formula & space group & theory & volume [Å³/atom] \\
\hline
KSeO$_{2}$Br & P2$_{1}$/m, monoclinic & DFT (LDA) & 22 \\